bare GaN(10-10), surface Ga atom (bonded to 3 N, and to Cl of the adsorbate; level with the adsorbate-free surface's top heavy atom) beside reacted AlCl3 (split into AlCl2 (on Ga and N) and Cl (on Ga)), coverage 1.01 per nm² | PBEsol ΔSCF on r2SCAN+rVV10 geometries (remark: its lab check passed, but had no case like this; its calibration, in a metal, may not carry over; other products may be lower) | core-level Ga 2p3/2 binding energy (from the vacuum level of the adsorbate-free surface, calibrated to one measured line): 1122.01 eV
hydroxyl-covered β-Ga$_{2}$O$_{3}$(010) slab with 5.8 terminal and 5.8 bridging OH per nm² of surface, Ga atom (in C4H10GaO; bonded to O and C, and to 2 O of the surface) of the adsorbed product of the step O-GaEt2* + N2O → O-GaEt(OEt)* + N2 (earlier: GaEt3 binds at O-H and loses Et as C2H6), surface concentration Γ = 0.73 nm⁻² | PBEsol ΔSCF on r2SCAN+rVV10 geometries (remark: its lab check passed, but had no case like this; its calibration, in a metal, may not carry over; the product may have lower forms) | core-level Ga 2p3/2 binding energy (from the vacuum level of the adsorbate-free surface, calibrated to one measured line): 1122.69 eV
clean GaAs(110) surface, surface Ga atom (bonded to H and 3 As; 0.1 Å below the adsorbate-free surface's top heavy atom) beside the adsorbed product of the step H2 → H* + H* (H2 dissociates at a bond to H), surface concentration Γ = 0.74 nm⁻² | PBEsol ΔSCF on r2SCAN+rVV10 geometries (remark: its lab check passed, but had no case like this; its calibration, in a metal, may not carry over; the product may have lower forms) | core-level Ga 2p3/2 binding energy (from the vacuum level of the adsorbate-free surface, calibrated to one measured line): 1121.47 eV